Calculated properties

compound; space group; method; remark; energy of formation [eV per atom]
SrCuBiSe3; No. 11; DFT-PBEsol; -; -0.86
CsBrF2; No. 166; DFT-r2SCAN; -; -1.95
Hf2ZrPt; P4/mmm; DFT-r2SCAN; -; -0.57
RhPt2Zn; No. 119; TM; -; -0.24
TiCuAu; No. 107; MACE-MPA-0 (machine-learned potential); -; -0.29
Sc6LiCd2Ga3; No. 71; PET-OMAD-S (machine-learned potential); -; -0.45
Li2Be2PSb; No. 99; PET-OMat-S (machine-learned potential); -; -0.36
MgZr3Au2NiAl2; No. 38; BEEF-vdW; -; -0.50
VGa; No. 63; MACE-MPA-0 (machine-learned potential); -; -0.14
GaBiO4; No. 65; DFT-PBEsol; -; -1.27
ordered Mg0.5Zn0.5Se; No. 122; WC; doubtful: it includes the strain energy of another functional's geometry; -0.93
LaAuCuGa; R3m; DFT-r2SCAN; -; -0.53
Sr4Zn2SbAsBi2; No. 8; N12; -; -0.61
NbWIr6; No. 187; r2SCAN+D3(BJ); -; -0.53
Y2BiO2; No. 139; SevenNet-0 (machine-learned potential); -; -2.71
PtAgCu2; No. 99; DFT-PBEsol; -; -0.01